First-principles data

We ran OFR2 on WMnFeAl in F-43m, cubic and found that its V/N is 12 Å³ per atom.
When CaAl2P2 in R-3m, rhombohedral is calculated with PET-OMAD-S (machine-learned potential), the second-order elastic constant C44 is 40.57 GPa, the Voigt-Reuss-Hill Poisson ratio ν_VRH is 0.230, the longitudinal wave velocity of the polycrystalline aggregate is 7.178 km s⁻¹, the polycrystalline shear wave velocity is 4.251 km s⁻¹ and the θ_D^el is 508.6 K.